First-principles data

Calculations on SrSbAsO$_{6}$ in P312 with DD-r2SCANH yield a calculated widest gap near the Fermi level of 6.847 eV and a calculated gap between filled and empty levels of 6.847 eV. With M05-2X, we obtain for $\mathrm{In_{Pt}}$ in Li$_{2}$PtH$_{6}$ (lithium hexahydridoplatinate(IV)) in Fm$\bar{3}$m (1 out of 8) a calculated widest gap near the Fermi level of 2.133 eV, a calculated gap between filled and empty levels of 0.000 eV, a net spin moment of the cell of 1 μB and a largest spin moment on one atom of 0.083 μB. Calculations on Cd$_{4}$ZnSeTe$_{4}$ in I$\bar{4}$m2 with DFT-LDA yield a calculated widest gap near the Fermi level of 0.434 eV and a calculated gap between filled and empty levels of 0.434 eV. Experimentally, undoped Mg2SiO4 (forsterite, Pnma) has an optical gap of 7.5 eV (single crystal, onset of absorption, possibly excitonic, band gap may be higher, optical transmission). Calculations on $\mathrm{Zn_{Mg}}$ in γ-dimagnesium silicate (1 out of 16) with r2SCAN meta-GGA yield a calculated widest gap near the Fermi level of 5.402 eV and a calculated gap between filled and empty levels of 5.402 eV. Calculations on HfSn$_{4}$S$_{2}$Se$_{8}$ in P3m1 with DD-r2SCANH yield a calculated widest gap near the Fermi level of 1.343 eV and a calculated gap between filled and empty levels of 1.343 eV. Calculations on $\mathrm{Se_{Ge}}$ (4-fold site) in Al$_{6}$Ge$_{5}$ in R$\bar{3}$c (1 out of 30) with MS0 yield a calculated widest gap near the Fermi level of 0.300 eV and a calculated gap between filled and empty levels of 0.000 eV. Calculations on a neutral Te vacancy in CaTlTeI in R3m (28-atom cell) with r2SCAN+rVV10 yield a calculated widest gap near the Fermi level of 1.312 eV and a calculated gap between filled and empty levels of 1.045 eV. Calculations on $\mathrm{Li_{Ge}}$ in scheelite-type zirconium orthogermanate (1 out of 10) with r2SCAN+rVV10 yield a calculated widest gap near the Fermi level of 3.749 eV and a calculated gap between filled and empty levels of 0.047 eV.